DFT results

crystal & space group & system & method & remark & work function [eV] \\
\hline
Ti2MoPd & Fm-3m & (110) surface, 6.6 Å film & r²SCAN+SOC & - & 4.47 \\
Y3Ag2Si4 & C2/m & (010) surface, 6.3 Å film & r2SCAN & - & 3.86 \\
PtAg2Cu4(11-20) & R3m, rhombohedral & film 4.1 angstroms in thickness & r2SCAN & - & 4.50 \\
NiAs-type PdTe(10-10) & - & film 14.4 angstroms in thickness & HSE06 & - & 4.97 \\
HfTi2C2N(110) & I4mm, tetragonal & film 4.4 angstroms in thickness & HSE06 & doubtful & 2.94 \\
fluorite-type PtIn2(311) & - & film 9.6 angstroms in thickness & N12 & - & 4.03 \\
Hf4GePN2 & P-6m2 & (11-20) surface, 6.6 Å film & r²SCAN+SOC & - & 3.76 \\
Mg3Y2Au4(11-20) & P-3m1, trigonal & film 9.5 angstroms in thickness & HSE06 & - & 3.59 \\
Mg6RhBi2(10-10) & P-62m, hexagonal & film 21.1 angstroms in thickness & LDA & - & 3.94 \\
W3MoC4(100) & Imm2, orthorhombic & film 5.8 angstroms in thickness & MVS & - & 4.58 \\
Sr5CaZn6(100) & Cmmm, orthorhombic & film 8.0 angstroms in thickness & r2SCAN & - & 2.77 \\
YSn3 & - & (111) film, about 11 Å thick, with Pd for the outermost Sn & AM05 & - & 2.65 \\